Computed values

At the RPBE level, interstitial H at the Σ3 (112)[1-10] symmetric tilt grain boundary in CsCl-type RuAl (one solute atom per 0.87 nm²) (remark: not checked against measurements) shows a segregation energy of the most favorable segregation site, with respect to an interstitial site in bulk RuAl (negative for binding) of -0.29 eV.
At the r²SCAN level, interstitial B at the coincidence interface of RuAl(110) with N-terminated TiN(111) (one solute atom per 1.64 nm², matched at 13:21 surface cells, rotated by 11.3°, TiN strained by 1.7% and -1.2%) (remark: not checked against measurements; an idealized interface, with no sites tried inside the TiN) shows a segregation energy of the most favorable segregation site, with respect to an interstitial site in bulk RuAl (negative for binding) of -0.81 eV.